At the r²SCAN level, IrPdZnGa (space group No. 216) shows a free-carrier plasma frequency of 6.29 eV, a v_F,rms of 7.35 ×10⁵ m/s and an interconnect figure of merit ρλ of 10.6 ×10⁻¹⁶ Ω m².
According to r²SCAN+rVV10, BaSnTe2 (space group P4/mmm) has an energy separation ΔE to the next valence band of 0.88 eV.
At the r²SCAN level, SrNiAs2 (space group Cmcm) shows a G-modulus of 35.1 GPa, a Young's modulus of 91.7 GPa, a Poisson's ratio σ of 0.31, a mass density of 6.15 g cm⁻³, a bulk modulus (K) of 78.9 GPa and an elastic anisotropy (universal index) of 0.48.
According to r²SCAN+U, InVO2 (space group C2/m) has a volume dependence of the magnetic moment, ∂ln m/∂ln V of 0.27 and a bulk modulus (K) of 135 GPa.
According to r²SCAN shifted to the HSE06 gap, NaTlS2 (space group No. 166) has a computed onset–gap separation (E_onset − E_gap) of 0.69 eV, a direct-transition absorption onset at α = 10 × 10⁴ cm⁻¹ of 2.80 eV, a direct absorption coefficient at 589 nm of 0.68 per μm and an ideal solar cell efficiency η (thickness L = 0.5 μm, direct absorption) of 14.5 %.
At the r²SCAN level, Sc4NiCu2Al (space group R-3m) shows a scandium 3d occupation number per atom of 1.9, an occupied Sc 3d band center relative to the Fermi level of -1.92 eV, a nickel 3d occupation number per atom of 8.9, an occupied Ni 3d band center relative to the Fermi level of -2.11 eV, a copper 3d occupation number per atom of 9.7 and an occupied Cu 3d band center relative to the Fermi level of -3.33 eV.
At the r²SCAN level, SmCoGa5 (space group No. 123) (remark: metallic, and in good metals electrons carry most of the heat) shows a B/G of 1.53, a longitudinal elastic wave velocity (v_l) of 4.80 km s⁻¹, a transverse sound velocity of 2.84 km s⁻¹, an average speed of sound of 3.14 km s⁻¹, a θ_Debye of 361 K and a minimal lattice thermal conductivity (k_min) of 0.87 W/(m K).
At the r²SCAN level, Rb4B9S9 (space group P-1) shows an elastic stiffness C24 of 0.8 GPa, an elastic stiffness C25 of 0.1 GPa, an elastic stiffness C26 of 4.8 GPa, an elastic stiffness C34 of 3.4 GPa, an elastic stiffness C35 of 2.1 GPa and an elastic stiffness C36 of -0.7 GPa.